DFT results

The reaction MoCl5 → MoCl4* + Cl* at a full inhibitor layer of (dimethylamino)trimethylsilane (bound by SiMe3(NMe2) + H* → SiC3H9* + C2H7N; 2.7 per nm²), less one molecule per cell, on amorphous WO$_3$ surface bearing 4.1 OH groups per square nanometer, a model of the native oxide on W metal (10 Pa gas pressure, 1.46 nm² cell) was studied in transition-state theory on optB88-vdW//r²SCAN+rVV10 (remark: not checked against measurements; from a constrained structure, not a true saddle; one patch of a glass that a learned potential made; with estimated vibrations), where its Arrhenius E$_a$ of the reaction from the adsorbed state at 400 °C equals 0.36 eV, its decadic logarithm of the rate coefficient in s⁻¹ for reaction out of the adsorbed state at 400 °C equals 10.5, its log10 of the backward rate constant (s⁻¹) at 400 °C equals 10.2 and its log10(forward TOF / s⁻¹) at 400 °C, without the back reaction equals 3.8.
The reaction Ru(tmm)(CO)3 → C7H5O3Ru* + H* (by C-H scission; Ru(tmm)(CO)3 = tricarbonyl(trimethylenemethane)ruthenium) at a full inhibitor layer of ethanol (bound by EtOH → C2H5O* + ½ H2; 5.7 per nm²) on Ru (0001), bare (10 Pa gas pressure, 1.57 nm² cell) was studied in transition-state theory on rev-vdW-DF2//r²SCAN+rVV10 (remark: not checked against measurements; an unconfirmed saddle; the inhibitors move aside, over an unknown barrier; with estimated vibrations), where its Arrhenius E$_a$ of the reaction from the adsorbed state at 250 °C equals 1.18 eV, its decadic logarithm of the rate coefficient in s⁻¹ for reaction out of the adsorbed state at 250 °C equals 1.0, its log10 of the backward rate constant (s⁻¹) at 250 °C equals 7.8 and its base-10 logarithm of the reactive sticking coefficient, 250 °C equals -14.1.
Within transition-state theory on r²SCAN+rVV10, the reaction Mo(CO)6 → Mo(CO)5* + CO* at a full inhibitor layer of pyridine (bound by pyridine → C5H4N* + ½ H2; 4.7 per nm²), less one molecule per cell, on W (110), bare (10 Pa gas pressure, 1.48 nm² cell) (remark: not checked against measurements; from a constrained structure, not a true saddle; other bonds change too; the inhibitors move aside, over an unknown barrier; the top may be a constrained point on the way into the layer; with estimated vibrations) is found to have an Arrhenius E$_a$ of the reaction from the adsorbed state at 250 °C of 0.29 eV, a base-10 logarithm of the Arrhenius A factor for reaction from the adsorbed precursor state in s⁻¹ at 250 °C of 10.0, a decadic logarithm of the rate coefficient in s⁻¹ for reaction out of the adsorbed state at 250 °C of 7.2, a log10 of the backward rate constant (s⁻¹) at 250 °C of -4.3 and a base-10 logarithm of the reactive sticking coefficient, 250 °C of -1.7.
Within transition-state theory on r²SCAN+rVV10, the reaction Ru(EtCp)2 → C14H17Ru* + H* (by C-H scission, on the surface's metal atoms; Ru(EtCp)2 = bis(ethylcyclopentadienyl)ruthenium) at a full inhibitor layer of butylamine (bound by BuNH2 → C4H10N* + ½ H2; 5.6 per nm²) on bare TiN(100) (1.78 nm² cell, gas at 10 Pa) (remark: not checked against measurements; a higher saddle may lie on the way; from a constrained structure, not a true saddle; its electronic state is in doubt; other bonds change too; with estimated vibrations) is found to have an Arrhenius E$_a$ of the reaction from the adsorbed state at 250 °C of 2.61 eV, a base-10 logarithm of the Arrhenius A factor for reaction from the adsorbed precursor state in s⁻¹ at 250 °C of 13.5 and a decadic logarithm of the rate coefficient in s⁻¹ for reaction out of the adsorbed state at 250 °C of -11.6.
Within transition-state theory on r²SCAN+rVV10, the reaction O-H* + Ta(NMe2)5 → O-Ta(NMe2)4* + HNMe2 (Ta(NMe2)5 = pentakis(dimethylamido)tantalum) at a full inhibitor layer of bis(dimethylamino)dimethylsilane (bound by SiMe2(NMe2)2 + H* → SiC4H12N* + C2H7N; 0.7 per nm²) on methylated a-SiO$_2$ (SiOCH model) with 2.8 Si-CH$_3$ and 1.4 OH per nm² (10 Pa gas pressure, 1.45 nm² cell) (remark: not checked against measurements; from a constrained structure, not a true saddle; one patch of a glass that a learned potential made; the slab may have a lower form; with estimated vibrations) is found to have an Arrhenius E$_a$ of the reaction from the adsorbed state at 250 °C of 1.01 eV, a base-10 logarithm of the Arrhenius A factor for reaction from the adsorbed precursor state in s⁻¹ at 250 °C of 13.9, a decadic logarithm of the rate coefficient in s⁻¹ for reaction out of the adsorbed state at 250 °C of 4.1, a log10 of the backward rate constant (s⁻¹) at 250 °C of 3.0 and a base-10 logarithm of the reactive sticking coefficient, 250 °C of -9.5.
The reaction BuSH → SBu* + H* (by S-H scission; BuSH = butanethiol) on Cu (110), bare (10 Pa gas pressure, 1.08 nm² cell) was studied in transition-state theory on optB88-vdW//r²SCAN+rVV10 (remark: r2SCAN+rVV10 missed its lab check on sticking probabilities), where its Arrhenius E$_a$ of the reaction from the adsorbed state at 250 °C equals 0.25 eV, its decadic logarithm of the rate coefficient in s⁻¹ for reaction out of the adsorbed state at 250 °C equals 10.7, its log10 of the backward rate constant (s⁻¹) at 250 °C equals 3.7 and its base-10 logarithm of the reactive sticking coefficient, 250 °C equals 0.0.
The reaction O-[C3H9Si]* + MoO2Cl2 → O-MoOCl2(O[C3H9Si])* at a full inhibitor layer of (dimethylamino)trimethylsilane (bound by SiMe3(NMe2) + H* → SiC3H9* + C2H7N; 3.4 per nm²) on Si(100)(2×1) saturated with one OH/H pair per dimer (all OH on one side of the row) (10 Pa gas pressure, 1.18 nm² cell) was studied in transition-state theory on optB88-vdW//r²SCAN+rVV10 (remark: not checked against measurements; with estimated vibrations), where its Arrhenius E$_a$ of the reaction from the adsorbed state at 400 °C equals 2.28 eV, its decadic logarithm of the rate coefficient in s⁻¹ for reaction out of the adsorbed state at 400 °C equals -5.2, its log10 of the backward rate constant (s⁻¹) at 400 °C equals 2.0 and its log10(forward TOF / s⁻¹) at 400 °C, without the back reaction equals -15.3.
The reaction Ru(EtCp)2 → Ru(EtCp)* + EtCp* (Ru(EtCp)2 = bis(ethylcyclopentadienyl)ruthenium) on bare amorphous Al2O3 (1.11 nm² cell, gas at 10 Pa) was studied in transition-state theory on optB88-vdW//r²SCAN+rVV10 (remark: r2SCAN+rVV10 missed its lab check on sticking probabilities; includes a rearrangement of the surface; one patch of a glass that a learned potential made; the saddle covers only part of the step), where its Arrhenius E$_a$ of the reaction from the adsorbed state at 250 °C equals 2.17 eV, its decadic logarithm of the rate coefficient in s⁻¹ for reaction out of the adsorbed state at 250 °C equals -7.0 and its log10(forward TOF / s⁻¹) at 250 °C, without the back reaction equals -7.0.
The reaction [C6H5N]H* + Hf(NMe2)4 → [C6H5N]Hf(NMe2)3* + HNMe2 (Hf(NMe2)4 = tetrakis(dimethylamido)hafnium) at a full inhibitor layer of aniline (bound by aniline + OH* → C6H6N* + H2O; 4.3 per nm²) on amorphous InGaZnO$_4$ film surface with an areal OH density of 6.9/nm² (10 Pa gas pressure, 1.16 nm² cell) was studied in transition-state theory on HSE06-D3(BJ)//r²SCAN+rVV10 (remark: not checked against measurements; a higher saddle may lie on the way; from a constrained structure, not a true saddle; one patch of a glass that a learned potential made; the slab has a lower form; with estimated vibrations), where its Arrhenius E$_a$ of the reaction from the adsorbed state at 250 °C equals 3.41 eV, its decadic logarithm of the rate coefficient in s⁻¹ for reaction out of the adsorbed state at 250 °C equals -23.2 and its base-10 logarithm of the reactive sticking coefficient, 250 °C equals -35.1.
Within transition-state theory on HSE06-D3(BJ)//r²SCAN+rVV10, the reaction Mo(CO)6 → Mo(CO)5* + CO at a full inhibitor layer of 2,2,6,6-tetramethyl-3,5-heptanedione (enol) (bound by Hthd + NH2* → C11H19O2* + NH3; 1.7 per nm²), less one molecule per cell, on amorphous Si$_3$N$_4$ film surface with NH$_2$ and NH site densities of 4.3 and 4.3 nm⁻², respectively (10 Pa gas pressure, 1.16 nm² cell) (remark: not checked against measurements; its edge-sharing tetrahedra may be unusually reactive; one patch of a glass that a learned potential made; the reference layer relaxed to a lower form; the slab has a lower form; with estimated vibrations) is found to have an Arrhenius E$_a$ of the reaction from the adsorbed state at 250 °C of 1.22 eV, a decadic logarithm of the rate coefficient in s⁻¹ for reaction out of the adsorbed state at 250 °C of 0.4, a log10 of the backward rate constant (s⁻¹) at 250 °C of 8.1 and a base-10 logarithm of the reactive sticking coefficient, 250 °C of -9.9.
The reaction RuO4 → RuO3* + O* on Mo(110)-(2×1)-O (0.5 ML, threefold hollow sites) (10 Pa gas pressure, 1.12 nm² cell) was studied in transition-state theory on optB88-vdW//r²SCAN+rVV10 (remark: r2SCAN+rVV10 missed its lab check on sticking probabilities; a higher saddle may lie on the way; includes a rearrangement of the surface; other bonds change too; the adsorbed molecule has a nearly broken bond), where its Arrhenius E$_a$ of the reaction from the adsorbed state at 250 °C equals 0.40 eV, its decadic logarithm of the rate coefficient in s⁻¹ for reaction out of the adsorbed state at 250 °C equals 9.4 and its log10(forward TOF / s⁻¹) at 250 °C, without the back reaction equals 4.3.
The reaction O-H* + MoCl5 → O-MoCl4* + HCl at a full inhibitor layer of bis(dimethylamino)dimethylsilane (bound by SiMe2(NMe2)2 + H* → SiC4H12N* + C2H7N; 1.4 per nm²), less one molecule per cell, on Cu$_2$O(100) with 5.6 bridging OH/nm² (model of native copper oxide) (10 Pa gas pressure, 1.43 nm² cell) was studied in transition-state theory on r²SCAN+rVV10 (remark: not checked against measurements; with estimated vibrations), where its Arrhenius E$_a$ of the reaction from the adsorbed state at 400 °C equals 0.53 eV, its base-10 logarithm of the Arrhenius A factor for reaction from the adsorbed precursor state in s⁻¹ at 400 °C equals 13.2, its decadic logarithm of the rate coefficient in s⁻¹ for reaction out of the adsorbed state at 400 °C equals 9.3, its log10 of the backward rate constant (s⁻¹) at 400 °C equals 11.0 and its base-10 logarithm of the reactive sticking coefficient, 400 °C equals 0.0.
Within transition-state theory on optB88-vdW//r²SCAN+rVV10, the reaction MoF6 → MoF5* + F* on wurtzite CoO(0001) with 5.7 bridging OH per nm² (a model of cobalt's native oxide) (1.40 nm² cell, gas at 10 Pa) (remark: r2SCAN+rVV10 missed its lab check on sticking probabilities; a higher saddle may lie on the way; a lower path may exist; includes a rearrangement of the surface; other bonds change too; the saddle may be that of another motion; this method nearly closes the oxide's gap) is found to have an Arrhenius E$_a$ of the reaction from the adsorbed state at 250 °C of 0.31 eV and a decadic logarithm of the rate coefficient in s⁻¹ for reaction out of the adsorbed state at 250 °C of 10.1.
Within transition-state theory on rev-vdW-DF2//r²SCAN+rVV10, the reaction O-H* + HfCp(NMe2)3 → O-Hf(C5H5)(NMe2)2* + HNMe2 (HfCp(NMe2)3 = (cyclopentadienyl)tris(dimethylamido)hafnium) at a full inhibitor layer of trimethoxy(propyl)silane (bound by Si(nPr)(OMe)3 + H* → SiC5H13O2* + CH4O; 2.5 per nm²), less one molecule per cell, on amorphous HfO$_2$ film surface with an areal OH density of 6.7/nm² (10 Pa gas pressure, 1.19 nm² cell) (remark: not checked against measurements; one patch of a glass that a learned potential made; with estimated vibrations) is found to have an Arrhenius E$_a$ of the reaction from the adsorbed state at 250 °C of 1.60 eV, a decadic logarithm of the rate coefficient in s⁻¹ for reaction out of the adsorbed state at 250 °C of -5.5, a log10 of the backward rate constant (s⁻¹) at 250 °C of 9.6 and a base-10 logarithm of the reactive sticking coefficient, 250 °C of -16.7.
Within transition-state theory on HSE06-D3(BJ)//r²SCAN+rVV10, the reaction MoCl5 → MoCl4* + Cl* at a full inhibitor layer of acetic acid (bound by AcOH + OH* → C2H3O2* + H2O; 4.1 per nm²) on amorphous TiO$_2$ film surface with an areal OH density of 4.1/nm² (10 Pa gas pressure, 1.46 nm² cell) (remark: not checked against measurements; one patch of a glass that a learned potential made; with estimated vibrations) is found to have an Arrhenius E$_a$ of the reaction from the adsorbed state at 400 °C of 0.71 eV, a decadic logarithm of the rate coefficient in s⁻¹ for reaction out of the adsorbed state at 400 °C of 7.9, a log10 of the backward rate constant (s⁻¹) at 400 °C of 11.1 and a log10(forward TOF / s⁻¹) at 400 °C, without the back reaction of 1.2.
Within transition-state theory on rev-vdW-DF2//r²SCAN+rVV10, the reaction O-H* + MoO2Cl2 → O-MoO2Cl* + HCl at a full inhibitor layer of trimethoxy(propyl)silane (bound by Si(nPr)(OMe)3 + H* → SiC5H13O2* + CH4O; 1.6 per nm²), less one molecule per cell, on amorphous Ta2O5 with 4.7 OH per nm² (1.27 nm² cell, gas at 10 Pa) (remark: not checked against measurements; an unconfirmed saddle; one patch of a glass that a learned potential made; the slab has a lower form; with estimated vibrations) is found to have an Arrhenius E$_a$ of the reaction from the adsorbed state at 400 °C of 0.60 eV, a decadic logarithm of the rate coefficient in s⁻¹ for reaction out of the adsorbed state at 400 °C of 8.7 and a base-10 logarithm of the reactive sticking coefficient, 400 °C of -2.0.
The reaction [C2H3O2]* + MoCl5 → Cl* + [C2H3O2]MoCl4* at a full inhibitor layer of acetic acid (bound by AcOH → C2H3O2* + ½ H2; 7.2 per nm²), less one molecule per cell, on Pt (111), bare (10 Pa gas pressure, 1.67 nm² cell) was studied in transition-state theory on r²SCAN+rVV10 (remark: not checked against measurements; each molecule is taken to wait as the bound ion; the adsorbed precursor is ionized, so this holds only at about one per cell; with estimated vibrations), where its Arrhenius E$_a$ of the reaction from the adsorbed state at 400 °C equals 1.16 eV, its base-10 logarithm of the Arrhenius A factor for reaction from the adsorbed precursor state in s⁻¹ at 400 °C equals 11.9, its decadic logarithm of the rate coefficient in s⁻¹ for reaction out of the adsorbed state at 400 °C equals 3.2 and its log10(forward TOF / s⁻¹) at 400 °C, without the back reaction equals 1.6.
The reaction [C4H10O3P]* + Ru(tmm)(CO)3 → [C4H10O3P]Ru(tmm)(CO)2* + CO (Ru(tmm)(CO)3 = tricarbonyl(trimethylenemethane)ruthenium) at a full inhibitor layer of butylphosphonic acid (bound by BuPO3H2 → PC4H10O3* + H*; 3.8 per nm²), less one molecule per cell, on clean C54-TiSi$_2$(001) (10 Pa gas pressure, 1.57 nm² cell) was studied in transition-state theory on optB88-vdW//r²SCAN+rVV10 (remark: not checked against measurements; an unconfirmed saddle; the slab has a lower form; with estimated vibrations), where its Arrhenius E$_a$ of the reaction from the adsorbed state at 250 °C equals 1.68 eV, its decadic logarithm of the rate coefficient in s⁻¹ for reaction out of the adsorbed state at 250 °C equals -4.8, its log10 of the backward rate constant (s⁻¹) at 250 °C equals 8.3 and its base-10 logarithm of the reactive sticking coefficient, 250 °C equals -14.7.